monoclinic MnNb₂S₆ [C2/m], 2D form, layer count 2 / r2SCAN+rVV10 (remark: not the ground state) / mean density of states in a window of roughly ±0.2 eV centred on EF: 0.268 states/eV per atom / spin polarization P close to the Fermi level: -58.24 % / maximum spin magnetic moment on a single atom: 3.234 μ_B
tetragonal Ca₂LaNi [P4mm] / PBEsol / mean density of states in a window of roughly ±0.2 eV centred on EF: 0.966 states/eV per atom / mean magnitude of the group velocity on the Fermi surface: 2.436 10⁵ m/s
orthorhombic WMo₂Ge₆ [Immm] / MS1 / mean density of states in a window of roughly ±0.2 eV centred on EF: 0.195 states/eV per atom
trigonal Nb₂Ru(101̄0) surface [P3̄m1], film 3.9 angstroms in thickness / r2SCAN / mean density of states in a window of roughly ±0.2 eV centred on EF: 1.211 states/eV per atom
monoclinic Ca₂N₂I(010) surface [C2/c], film 6.1 angstroms in thickness / r2SCAN / mean density of states in a window of roughly ±0.2 eV centred on EF: 0.299 states/eV per atom
monoclinic ZrReS₄ [C2/m], 2D form, layer count 3 / rVV10 / mean density of states in a window of roughly ±0.2 eV centred on EF: 0.417 states/eV per atom
tetragonal VCr₈(100) surface [I4/mmm], film 12.7 angstroms in thickness / HSE06 (remark: doubtful: a missing or small moment may come from starting with too little spin, or none) / mean density of states in a window of roughly ±0.2 eV centred on EF: 0.540 states/eV per atom
monoclinic RhMnSe₄ [P2/m], 2D form, thickness 1 layer / rev-vdW-DF2 / mean density of states in a window of roughly ±0.2 eV centred on EF: 0.522 states/eV per atom / spin polarization P close to the Fermi level: -10.79 % / maximum spin magnetic moment on a single atom: 2.854 μ_B
δ-Pd2Al3 [P-3m1], (11-20) surface, 8.4 Å film / HSE06 (remark: doubtful: the k-mesh, or the interpolation on it, may be too coarse) / mean density of states in a window of roughly ±0.2 eV centred on EF: 0.325 states/eV per atom
rhombohedral SrNbO₃(112̄0) surface [R3̄c], film 11.4 angstroms in thickness / BEEF-vdW / mean density of states in a window of roughly ±0.2 eV centred on EF: 0.394 states/eV per atom
hexagonal Ti₄GaC₂S [P6̄m2] / r2SCAN / mean density of states in a window of roughly ±0.2 eV centred on EF: 0.275 states/eV per atom
tetragonal MnPdNiGa(100) surface [I4̄m2], film 7.6 angstroms in thickness / r2SCAN / mean density of states in a window of roughly ±0.2 eV centred on EF: 0.506 states/eV per atom / spin polarization P close to the Fermi level: -10.94 % / maximum spin magnetic moment on a single atom: 4.381 μ_B
tetragonal TaAuAg(110) surface [P4/nmm], film 4.0 angstroms in thickness / r2SCAN / mean density of states in a window of roughly ±0.2 eV centred on EF: 0.537 states/eV per atom
cubic Al(001) surface [P4₁32], film 10.4 angstroms in thickness / PBEsol / mean density of states in a window of roughly ±0.2 eV centred on EF: 0.415 states/eV per atom
rhombohedral Ba₂Pt₂Al(112̄0) surface [R3̄m], film 4.4 angstroms in thickness / HSE06 (remark: doubtful) / mean density of states in a window of roughly ±0.2 eV centred on EF: 0.613 states/eV per atom
TiFePt₂, slab model of the (100) surface, ~8 Å thick ({110} of the parent tetragonal lattice), outermost Fe replaced by Mn / LDA (remark: doubtful) / mean density of states in a window of roughly ±0.2 eV centred on EF: 0.810 states/eV per atom / spin polarization P close to the Fermi level: -34.95 % / maximum spin magnetic moment on a single atom: 4.016 μ_B
tetragonal Nb₂Fe(100) surface [I4/mcm], film 9.0 angstroms in thickness / PBEsol / mean density of states in a window of roughly ±0.2 eV centred on EF: 1.217 states/eV per atom / spin polarization P close to the Fermi level: -0.06 % / maximum spin magnetic moment on a single atom: 0.520 μ_B
Ba2SrGe6 [Immm] / r2SCAN / mean density of states in a window of roughly ±0.2 eV centred on EF: 0.284 states/eV per atom
cubic RuPdP(110) surface [F4̄3m], film 9.8 angstroms in thickness / r2SCAN / mean density of states in a window of roughly ±0.2 eV centred on EF: 0.506 states/eV per atom
tetragonal CaMg₄Ag₂(001) surface [P4₂/mnm], film 6.8 angstroms in thickness / HSE06 (remark: doubtful) / mean density of states in a window of roughly ±0.2 eV centred on EF: 0.376 states/eV per atom
SrCaAg [C2/m], (001) surface, 14.5 Å film / r2SCAN+D3(BJ) / mean density of states in a window of roughly ±0.2 eV centred on EF: 0.807 states/eV per atom
monoclinic Ag₂Zn₈Ga(100) surface [C2/m], film 20.1 angstroms in thickness / PBEsol (remark: doubtful) / mean density of states in a window of roughly ±0.2 eV centred on EF: 0.281 states/eV per atom
CrIr₄, slab model of the (110) surface, approx. thickness: 8 Å, orientation: {210} (parent cubic basis), substitution: Co for outermost Ir / HSE06 / mean density of states in a window of roughly ±0.2 eV centred on EF: 0.514 states/eV per atom / spin polarization P close to the Fermi level: 30.19 % / maximum spin magnetic moment on a single atom: 3.042 μ_B
orthorhombic CaAgGe₂(110) surface [Pnma], film 9.2 angstroms in thickness / r2SCAN+SOC (remark: doubtful) / mean density of states in a window of roughly ±0.2 eV centred on EF: 0.300 states/eV per atom